transition state for the gas-phase protolysis reaction GaFI2 + HI → GaI3 + HF, singlet-state reaction | ωB97X-D3(BJ) | length of the developing hydrogen–fluorine bond: 1.44 Å | Mayer bond order (MBO) of the H–F bond being formed: 0.19
amorphous-phase In2O3, O atom (bonded to 4 In at 2.11 to 2.16 Å), defect-free quenched configuration #6 | HSE06 on r2SCAN geometries (remark: such values missed their lab check; a learned potential made the glass) | C_Q(¹⁷O): 3.65 MHz
wurtzite GaN (P63mc), Fe on Ga's site next to P on N's site, charge 0, spin 5/2, about C3v symmetry, nucleus: N with 3 Ga at 1.94 Å and 1 Fe at 1.95 Å, 1.95 Å from the atom with the most spin, mean of 3 alike | r2SCAN on HSE06 geometries (remark: in a test radical the isotropic part was over 25% off the all-electron value) | isotropic ¹⁴N hfcc: 5.49 MHz | ¹⁴N anisotropic hyperfine constant b (A∥ = a + 2b): 0.94 MHz
amorphous In-Ga-Zn oxide (In:Ga:Zn = 2:1:3), O atom (bonded to 2 In and 2 Zn; 3.28 Å from the defect) at an O vacancy holding two H (charge +2; as one H on metal and a hydroxyl; the missing O was bonded to 3 In and 1 Zn; nearest metals In at 2.1 Å, In at 2.1 Å, Zn at 2.5 Å, In at 2.6 Å and Zn at 3.2 Å) | r2SCAN meta-GGA (remark: not checked against measurements; a learned potential made the glass; without the cell's charged background, about 0.2 eV higher per unit of positive charge; with the core hole its sign may differ) | O 1s BE shift (initial state only) vs. mean O BE of the defect-free film: 0.05 eV | change in the atom's initial-state O 1s binding energy on introducing the defect: 0.06 eV
pristine (001) facet of monoclinic-phase HfO2, ordered monolayer of the sulfonic acid C6H6O3S (R-SO3H → RSO3* + H*, R = phenyl, H* on a surface anion) | BEEF-vdW on rev-vdW-DF2 geometries (remark: this kind of calculation missed its lab check; at one density or more, includes a rearrangement of the surface) | surface density that minimises the energy per molecule, of the two values 2.53 and 3.79: 2.53 molecules/nm²
the aqueous cleavage of the Ge-N bond of GeF3-NHGe(OH)3 (a cluster model of the oxidised surface of a nitride of Ge) by acid hydrolysis with H3O⁺, 3 further explicit waters, etchant at 1 mol/L, associative path | LC-ωPBE-D3(BJ)/SMD//B3LYP-D4 (remark: this method missed its lab check; probably too high, as the hydronium must stay beside the bond) | free energy of the adduct INT4 relative to the isolated reactants at 25 °C: -34.3 kJ/mol | ΔG(TS5, Ge-N breaking) at 25 °C relative to separated reactants: 19.5 kJ/mol | relative free energy of the product complex (PC) at 25 °C, with the sum of the isolated reactants set to zero: -35.4 kJ/mol
amorphous In-Zn-O with In:Zn = 5:1, In atom (neighbours O at 2.14, 2.19, 2.23, 2.27 and 2.50 Å; H at 1.79 Å; nearest metal In at 3.30 Å; 1.79 Å from the defect) at interstitial H (charge -1; as H on metal; nearest metals In at 1.8 Å, In at 2.2 Å, In at 2.8 Å, In at 3.0 Å and In at 3.3 Å) | HSE06 on r2SCAN geometries (remark: such values missed their lab check, which had only other elements; a learned potential made the glass; the structure isn't a minimum in HSE06; usually not the lowest form at this charge) | ¹¹⁵In quadrupolar coupling constant C_Q: -363 MHz | η (EFG): 0.07
fourth intermediate in the aqueous cleavage of the Ge-N bond of GeF3-NH2 (a cluster model of the oxidised surface of a nitride of Ge) by water, 3 further explicit waters, in pure water, associative path; at this point: adduct | B3LYP-D4/C-PCM | Ge–N distance to the leaving group: 2.022 Å